Q: What does r²SCAN+rVV10 give for H2O2 adsorbed on aminated monoclinic HfO2(001), with 3.8 bridging NH2 and 3.8 bridging OH per nm² (coverage 0.95 per nm², intact) (remark: the surface is metastable, as it has a lower form)?
A: The shortest O_ads–Hf_surf bond distance is 2.42 Å, the closest H···O hydrogen-bonding contact from adsorbate O-H to the acceptor O is 1.67 Å, the largest change in O-H bond length on adsorption is 0.036 Å and the maximum adsorption-induced O–O bond length change is 0.016 Å.